{"compound": "Sc4N3", "space_group": "Cmmm, orthorhombic", "method": "r²SCAN", "shear modulus G [GPa]": 118, "Young's modulus E [GPa]": 286}